CsCl-type CoSi (space group #221) was studied in r2SCAN, from the Fermi surface, where its mean plasma frequency equals 4.88 eV.
Within r2SCAN, from the Fermi surface, TaRh (space group #51) is found to have a mean plasma frequency of 5.90 eV.
Within r2SCAN, from the Fermi surface, TiRh3Al2 (space group #164) is found to have a mean plasma frequency of 3.46 eV.
Ta4Co8Ga3Al (space group #123) was studied in r2SCAN, from the Fermi surface, where its mean plasma frequency equals 3.13 eV.
NiRu4Al5 (space group #83) was studied in r2SCAN, from the Fermi surface, where its mean plasma frequency equals 5.12 eV.
WMnIr2 (space group #123) was studied in r2SCAN, from the Fermi surface, where its mean plasma frequency equals 5.39 eV.
Within r2SCAN, from the Fermi surface, Co3BeAl2 (space group #123) is found to have a mean plasma frequency of 4.52 eV.
TiWAl2 (space group I4/mmm) was studied in r2SCAN, from the Fermi surface, where its mean plasma frequency equals 4.67 eV.
D8m Mo5Si3 was studied in r2SCAN, from the Fermi surface, where its mean plasma frequency equals 3.41 eV.
Within r2SCAN, from the Fermi surface, MnIr3 (space group #194) is found to have a mean plasma frequency of 3.11 eV.
VRu3Ir2 (space group #189) was studied in r2SCAN, from the Fermi surface, where its mean plasma frequency equals 4.84 eV.
BaCo2Si2 (space group I4/mmm) was studied in r2SCAN, from the Fermi surface, where its mean plasma frequency equals 3.02 eV.
Within r2SCAN, from the Fermi surface, Mn5Co6Si (space group #71) is found to have a mean plasma frequency of 2.57 eV.
Ru5ZnAl7 (space group #2) was studied in r2SCAN, from the Fermi surface, where its mean plasma frequency equals 3.05 eV.
Re3MnIr4 (space group #51) was studied in r2SCAN, from the Fermi surface, where its mean plasma frequency equals 3.86 eV.
HfTa3Ni2 (space group #42) was studied in r2SCAN, from the Fermi surface, where its mean plasma frequency equals 3.52 eV.
Within r2SCAN, from the Fermi surface, Mo3Si5 (space group #123) is found to have a mean plasma frequency of 4.36 eV.